DFT results

An As-for-O substitution (As(O)) in m-hafnium(IV) oxide (O site surrounded by 4 Hf atoms averaging 2.20 Å away, m_tot(q = +4) = 1 μB, m_tot(q = +3) = 0 μB) was studied in HSE06 (remark: it has rearranged away from the named sites; one charge is never the lowest (negative U); an unsure charge correction), where its mass-weighted displacement ΔQ between the charge states (+4/+3) equals 2.47 amu^½ Å and its largest displacement of an atom between the charge states (+4/+3) equals 0.10 Å.
A Mn-for-Ga substitution (Mn(Ga)) in indium gallium zinc oxide (P2/m) (ordered-cation model, N↑ − N↓ equivalent to 2 μB at q = +2 and 3 μB at q = +1) was studied in DD-r2SCAN, where its mass-weighted displacement ΔQ between the charge states (+2/+1) equals 2.45 amu^½ Å and its largest displacement of an atom between the charge states (+2/+1) equals 0.17 Å.
Interstitial Ir in alpha-quartz SiO2 (P3221) (net spin 2 μB at charge +1 and 1 μB at charge 0, in a metastable form at charge +1) was studied in HISS, where its mass-weighted displacement ΔQ between the charge states (+1/0) equals 9.31 amu^½ Å and its largest displacement of an atom between the charge states (+1/0) equals 0.55 Å.
A pair made of Au at a substitutional site and Sb at a substitutional site (Au(Si)–Sb(Si)) in c-elemental silicon (total magnetic moment 1 μB for q = +1 and 2 μB for q = 0) was studied in HSE06 (remark: the spin is unsure), where its mass-weighted displacement ΔQ between the charge states (+1/0) equals 1.93 amu^½ Å and its largest displacement of an atom between the charge states (+1/0) equals 0.12 Å.
Within HSE06, a F interstitial (F(i)) in wurtzite gallium mononitride (total magnetic moment 1 μB for q = 0 and 0 μB for q = -1) (remark: one charge is never the lowest (negative U)) is found to have a mass-weighted displacement ΔQ between the charge states (0/-1) of 5.77 amu^½ Å and a largest displacement of an atom between the charge states (0/-1) of 0.56 Å.
Se on N's site in beta-Si3N4 (P63/m) (on the N site with 3 Si neighbours at a mean 1.73 Å, net spin 0 μB at charge +1 and 1 μB at charge 0, in a metastable form at charge +1) was studied in DD-r2SCAN (remark: one charge is never the lowest (negative U)), where its mass-weighted displacement ΔQ between the charge states (+1/0) equals 4.86 amu^½ Å and its largest displacement of an atom between the charge states (+1/0) equals 0.78 Å.
Within DD-r2SCAN, a pair made of a Ga-for-Si substitution and a vacant Si site (Ga(Si)–Va(Si)) in zinc-blende SiGe (chemically ordered alloy, total spin moment of 0 μ_B in the -1 charge state and 1 μ_B in the -2 charge state) (remark: the same atoms are lower as another defect; the spin is unsure; the pair isn't bound at some charges) is found to have a mass-weighted displacement ΔQ between the charge states (-1/-2) of 2.11 amu^½ Å and a largest displacement of an atom between the charge states (-1/-2) of 0.11 Å.
Within HSE06, oxygen interstitial close to the amorphous SiO2/amorphous InGaZnO4 interface (1.1 Å from interface 2 in a-InGaZnO4, bonded to 3 In for q = +2 and to 1 Ga + 2 Zn for q = -2) (remark: one site in one model; a metastable level; the glass itself may hold the carrier; the defect moves or rebonds away from this site; this method missed its lab check; includes rebonding) is found to have a mass-weighted displacement ΔQ between the charge states (0/-1) of 18.7 amu^½ Å.
Mo on Ge's site in diamond-cubic Ge (Fd-3m) (net spin 2 μB at charge 0 and 1 μB at charge -1) was studied in DD-r2SCAN (remark: the spin is unsure; one charge would lose its carrier to a band), where its mass-weighted displacement ΔQ between the charge states (0/-1) equals 1.15 amu^½ Å and its largest displacement of an atom between the charge states (0/-1) equals 0.05 Å.
A vacancy of C next to a vacancy of C in 4H-SiC (P63mc) (on the hexagonal site of C and the quasi-cubic site of C, net spin 0 μB at charge +2 and 1 μB at charge +1) was studied in r²SCAN, where its mass-weighted displacement ΔQ between the charge states (+2/+1) equals 1.49 amu^½ Å and its largest displacement of an atom between the charge states (+2/+1) equals 0.19 Å.
Within DD-r2SCAN, a H interstitial (H(i)) in baddeleyite (zirconium(IV) oxide) (spin-polarized, total moment 1 μB at charge state 0 and 0 μB at charge state -1, not the lowest-energy structure but a metastable one at charge state -1) (remark: one charge is never the lowest (negative U)) is found to have a mass-weighted displacement ΔQ between the charge states (0/-1) of 1.59 amu^½ Å and a largest displacement of an atom between the charge states (0/-1) of 0.13 Å.
A N interstitial (N(i)) in monoclinic gallium sesquioxide (total magnetic moment 1 μB for q = +4 and 0 μB for q = +3) was studied in r²SCAN (remark: the same atoms are lower as another defect; one charge would lose its carrier to a band), where its mass-weighted displacement ΔQ between the charge states (+4/+3) equals 2.71 amu^½ Å and its largest displacement of an atom between the charge states (+4/+3) equals 0.20 Å.
Within HSE06, an O vacancy in the near-interface region of SiO2 on strained Si0.75Ge0.25(001) (matched to Si) (at a depth of 0.7 Å in amorphous SiO2 from interface 2, 2-fold coordinated by Si) (remark: one site in one model; one charge is only metastable; this method missed its lab check; includes rebonding) is found to have a mass-weighted displacement ΔQ between the charge states (+2/0) of 12.2 amu^½ Å.
Interstitial H in alpha-Al2O3 (R-3c) (net spin 0 μB at charge +1 and 1 μB at charge 0) was studied in HSE06 (remark: one charge is never the lowest (negative U)), where its mass-weighted displacement ΔQ between the charge states (+1/0) equals 2.19 amu^½ Å and its largest displacement of an atom between the charge states (+1/0) equals 1.00 Å.